Calculated properties

HSE06 predicts that the Mg-Ni compound MgNi₂ in #62 (remark: without LO-TO splitting) has a highest Γ-point phonon frequency of 347 cm-1.

PBEsol predicts that SrCoAlO₆ (strontium cobalt aluminum oxide) in #163 has an atomic volume of 12.4 Å³/atom.

SevenNet-l3i5 (machine-learned potential) gives Ca₂Pb₄Se₃S₃ in #10 an atomic volume of 27.5 Å³/atom.

PBEsol predicts that the Nb-W compound NbW₄ in #87 has a density of electronic states g(E) within roughly 0.2 eV on either side of the Fermi level of 0.393 states/eV per atom, a shear modulus (VRH average) of 136.7 GPa, a Young's modulus (Voigt–Reuss–Hill average) of 354.9 GPa, an elastic stiffness coefficient c11 of 480.6 GPa, an elastic stiffness coefficient c12 of 209.5 GPa and an elastic stiffness coefficient c13 of 187.6 GPa.